VPd₂ (Immm) by r2SCAN, from the optical spectrum -> plasma frequency of the Drude term 3.72 eV
NiHgIn₄ (Cmmm), wavelength: 633, thickness: 10 by PBEsol, from the optical spectrum -> plasma frequency of the Drude term 3.98 eV
RhTe₂ (Pnnm) by r2SCAN, from the optical spectrum -> plasma frequency of the Drude term 4.13 eV
Pt₄CuBi₄ (P-6m2) by r2SCAN+rVV10, from the optical spectrum -> plasma frequency of the Drude term 6.07 eV
MgTi₄N₅ (Immm) by r2SCAN, from the optical spectrum -> plasma frequency of the Drude term 5.09 eV
Ca₂ThS₃ (P-3m1), wavelength: 633, thickness: 200 by PBEsol, from the optical spectrum -> plasma frequency of the Drude term 2.92 eV
YRu3B2 (P6/mmm), wavelength: 633, thickness: 10 by PBEsol, from the optical spectrum -> plasma frequency of the Drude term 4.53 eV
LiWO3 (R3c), wavelength: 633, thickness: 200 by PBEsol, from the optical spectrum -> plasma frequency of the Drude term 4.80 eV
Li₆Pt₇Al₁₆ (Fm-3m) by r2SCAN, from the optical spectrum -> plasma frequency of the Drude term 3.84 eV
Nb₉Pd (R-3m) by r2SCAN+rVV10, from the optical spectrum -> plasma frequency of the Drude term 4.63 eV
ThSiTe (P4/nmm) by r2SCAN+rVV10, from the optical spectrum -> plasma frequency of the Drude term 3.43 eV
BaMgZnSn₂ (P4/nmm), wavelength: 633, thickness: 10 by r2SCAN+rVV10, from the optical spectrum -> plasma frequency of the Drude term 4.18 eV
BaSrSi₄ (P6/mmm) by r2SCAN, from the optical spectrum -> plasma frequency of the Drude term 5.26 eV
MgPtSn (R-3m) by r2SCAN, from the optical spectrum -> plasma frequency of the Drude term 5.87 eV
LiPd (R-3m), wavelength: 633, thickness: 10 by r2SCAN, from the optical spectrum -> plasma frequency of the Drude term 6.28 eV
BaPbI (P4/nmm) by r2SCAN, from the optical spectrum -> plasma frequency of the Drude term 4.62 eV
rock-salt YSe (Fm-3m) by r2SCAN, from the optical spectrum -> plasma frequency of the Drude term 6.46 eV
TaMoS₄ (Pmma) by r2SCAN, from the optical spectrum -> plasma frequency of the Drude term 2.01 eV
Y₃H₄Cl₂ (P-3m1) by r2SCAN+rVV10, from the optical spectrum -> plasma frequency of the Drude term 2.21 eV
ZrSBr (Pmmn), wavelength: 633, thickness: 10 by r2SCAN+rVV10, from the optical spectrum -> plasma frequency of the Drude term 3.92 eV
Sc₂Zr₄Ru₃Pd₃ (P-3m1) by r2SCAN, from the optical spectrum -> plasma frequency of the Drude term 4.21 eV
CaNi₂Si (P6₃/mmc) by r2SCAN, from the optical spectrum -> plasma frequency of the Drude term 5.58 eV
Ba₂Pt₄Sb₂S (P-3m1), wavelength: 633, thickness: 10 by PBEsol, from the optical spectrum -> plasma frequency of the Drude term 3.58 eV
TaSeS (P2₁/m) by r2SCAN, from the optical spectrum -> plasma frequency of the Drude term 3.89 eV